Calculated properties

| Crystal | Symmetry | System | Method | Atomic volume [A^3/atom] |
|---|---|---|---|---|
| TiHf4Sc | Amm2 | ε_biax = +2.4% in the (100) plane | TM | 22.0 |